Calculated properties

Compound	Symmetry	Theory	Result
Tl₃V₂Cl₉	#8	r2SCAN+U+rVV10	V–Cl nearest-neighbor distance 2.30 angstrom; Tl–Cl nearest-neighbor distance 3.27 angstrom
CsPb2O4	R3m	r2SCAN	Pb–O nearest-neighbor distance 2.13 angstrom; Cs–O nearest-neighbor distance 2.77 angstrom
Nb2MoTe6	C2/m	r2SCAN+rVV10	Nb–Te nearest-neighbor distance 2.65 angstrom; Mo–Te nearest-neighbor distance 2.80 angstrom
CrRu₅	#8	r2SCAN	Cr–Ru nearest-neighbor distance 2.60 angstrom; d_NN(Ru–Ru) 2.63 angstrom
Na₅CuO₂(OH)₂	#62	r2SCAN	O–H nearest-neighbor distance 0.97 angstrom; Cu–O nearest-neighbor distance 1.77 angstrom; Na–O nearest-neighbor distance 2.23 angstrom
Ag₂Co₂US₆	#12	r2SCAN	Co–S nearest-neighbor distance 2.30 angstrom; U–S nearest-neighbor distance 2.64 angstrom; Ag–S nearest-neighbor distance 2.67 angstrom
Ba₂ZnTe₂F₂	#115	r2SCAN+rVV10	Ba–F nearest-neighbor distance 2.65 angstrom; Zn–Te nearest-neighbor distance 2.68 angstrom
ErSb	Pm-3m	r2SCAN+rVV10	Er–Sb nearest-neighbor distance 3.24 angstrom
Ta₆Mo₅Ni	#71	r2SCAN	Ta–Mo nearest-neighbor distance 2.73 angstrom; Ta–Ni nearest-neighbor distance 2.78 angstrom
NaLi₂CoF₆	#1	r2SCAN+U	Co–F nearest-neighbor distance 1.86 angstrom; Li–F nearest-neighbor distance 1.88 angstrom; Na–F nearest-neighbor distance 2.18 angstrom
Li3Cu3Ta2S8	I222	r2SCAN	Ta–S nearest-neighbor distance 2.29 angstrom; Cu–S nearest-neighbor distance 2.31 angstrom; Li–S nearest-neighbor distance 2.48 angstrom
La₂VIr₃Ge₄	#115	r2SCAN	Ir–Ge nearest-neighbor distance 2.50 angstrom; V–Ge nearest-neighbor distance 2.55 angstrom; La–Ge nearest-neighbor distance 3.30 angstrom
Ce₂Pt₄Si₂P	#8	r2SCAN	Pt–P nearest-neighbor distance 2.35 angstrom; Pt–Si nearest-neighbor distance 2.38 angstrom; Ce–P nearest-neighbor distance 3.08 angstrom
Li2PbMnBr6	R3	r2SCAN+U+rVV10	Li–Br nearest-neighbor distance 2.63 angstrom; Mn–Br nearest-neighbor distance 2.68 angstrom; Pb–Br nearest-neighbor distance 2.96 angstrom
NaGa₂VO₆	#15	r2SCAN	V–O nearest-neighbor distance 1.70 angstrom; Ga–O nearest-neighbor distance 1.85 angstrom; Na–O nearest-neighbor distance 2.39 angstrom
Rb₅Au₂I	#140	r2SCAN	d_NN(Au–Au) 2.88 angstrom; Rb–Au nearest-neighbor distance 3.54 angstrom; Rb–I nearest-neighbor distance 3.94 angstrom